isolated Ta adatom on the bare GaN(10-10) surface / GGA-PBEsol (remark: the same calculation in r2SCAN+rVV10 missed its lab check on metal adatoms; the adatom is metastable, as it's lower once it enters or rearranges the surface) / adsorption energy from the free atom (negative if bound) -6.537 eV
single cobalt adatom on Al(111) whose surface layer is a quarter Mo / GGA-PBEsol (remark: the same calculation in r2SCAN+rVV10 missed its lab check on metal adatoms; the adatom is metastable, as it's lower once it enters or rearranges the surface; the adatom is partly embedded, or the surface buckles under it; functionals disagree on its spin; the added element's arrangement is assumed) / adsorption energy from the free atom (negative if bound) -4.970 eV
single Co adatom on a 1-ML pseudomorphic Ru overlayer on Mo(110) / RPBE (remark: the same calculation in r2SCAN+rVV10 missed its lab check on metal adatoms; the adatom is partly embedded, or the surface buckles under it; probably depends on the cell's size; the added element's arrangement is assumed) / adsorption energy from the free atom (negative if bound) -3.565 eV
individual Hf atom on the (111) surface of Pd / RPBE (remark: the same calculation in r2SCAN+rVV10 missed its lab check on metal adatoms; the slab's magnetism may be an artefact) / adsorption energy from the free atom (negative if bound) -6.830 eV
individual Y atom on the (111) surface of Cu / r²SCAN+rVV10 (remark: this method missed its lab check on metal adatoms) / adsorption energy from the free atom (negative if bound) -4.307 eV
isolated Ni(ads) on biaxially strained Ta(110) (ε = −1.5%, compressive) / RPBE (remark: the same calculation in r2SCAN+rVV10 missed its lab check on metal adatoms) / adsorption energy from the free atom (negative if bound) -4.564 eV
a single Co adatom on Ir(111) under 3% of biaxial tension / r²SCAN+rVV10 (remark: this method missed its lab check on metal adatoms; the program warned about an electronic state) / adsorption energy from the free atom (negative if bound) -4.328 eV
a single Sn adatom on Ru(10-10) / RPBE (remark: the same calculation in r2SCAN+rVV10 missed its lab check on metal adatoms; the program warned about an electronic state; the slab's magnetism may be an artefact) / adsorption energy from the free atom (negative if bound) -4.462 eV
a single Zn adatom on monolayer 1T-ZrS2 / r²SCAN+rVV10 (remark: this method missed its lab check on metal adatoms; may depend on the cell and k-mesh) / adsorption energy from the free atom (negative if bound) -0.371 eV
individual Cu atom on the (0001) surface of Os / r²SCAN+rVV10 (remark: this method missed its lab check on metal adatoms) / adsorption energy from the free atom (negative if bound) -3.859 eV
isolated Zn adatom on the bare RuAl(110) surface / r²SCAN+rVV10 (remark: this method missed its lab check on metal adatoms; the program warned about an electronic state; the slab's magnetism may be an artefact) / adsorption energy from the free atom (negative if bound) -1.990 eV
a single V adatom on bare θ-TaN(0001), ending in Ta / rev-vdW-DF2 (remark: the same calculation in r2SCAN+rVV10 missed its lab check on metal adatoms) / adsorption energy from the free atom (negative if bound) -4.893 eV
a single Ge adatom on monolayer WSe2 / GGA-PBEsol (remark: not checked against measurements) / adsorption energy from the free atom (negative if bound) -1.154 eV
individual Ir atom on the (0001) surface of Zn / r²SCAN+rVV10 (remark: this method missed its lab check on metal adatoms; the adatom is metastable, as it's lower once it enters or rearranges the surface; the adatom is partly embedded, or the surface buckles under it) / adsorption energy from the free atom (negative if bound) -5.238 eV
a single Pb adatom on monolayer h-BN / rev-vdW-DF2 (remark: the same calculation in r2SCAN+rVV10 missed its lab check on metal adatoms) / adsorption energy from the free atom (negative if bound) -0.489 eV
a single Bi adatom on bare MgO(100) / HSE06+D3(BJ)//r²SCAN+rVV10 (remark: the same calculation in r2SCAN+rVV10 missed its lab check on metal adatoms) / adsorption energy from the free atom (negative if bound) -0.689 eV
adsorbed Pt monomer on Rh(111) stretched biaxially by 1.5% / GGA-PBEsol (remark: the same calculation in r2SCAN+rVV10 missed its lab check on metal adatoms) / adsorption energy from the free atom (negative if bound) -5.244 eV
a single Cu adatom on Nb(100) / GGA-PBEsol (remark: the same calculation in r2SCAN+rVV10 missed its lab check on metal adatoms) / adsorption energy from the free atom (negative if bound) -3.943 eV
isolated Ga adatom on clean β-Mo2N(001) / r²SCAN+rVV10 (remark: this method missed its lab check on metal adatoms; the slab's magnetism may be an artefact) / adsorption energy from the free atom (negative if bound) -3.758 eV
lone Ti adatom on biaxially stretched single-layer WS2 (3% tensile strain) / r²SCAN+rVV10 (remark: this method missed its lab check on metal adatoms) / adsorption energy from the free atom (negative if bound) -2.053 eV
individual Si atom on the (100) surface of Pt / r²SCAN+rVV10 (remark: not checked against measurements) / adsorption energy from the free atom (negative if bound) -7.761 eV
a single Pd adatom on bare α-quartz SiO2(0001), closed by siloxane bridges / HSE06+D3(BJ)//r²SCAN+rVV10 (remark: the same calculation in r2SCAN+rVV10 missed its lab check on metal adatoms; D3's coefficients switch near this geometry) / adsorption energy from the free atom (negative if bound) -0.405 eV
a single Sb adatom on Ni(111) / RPBE (remark: not checked against measurements) / adsorption energy from the free atom (negative if bound) -3.458 eV
a single F adatom on bare GaAs(110) / GGA-PBEsol (remark: not checked against measurements) / adsorption energy from the free atom (negative if bound) -3.980 eV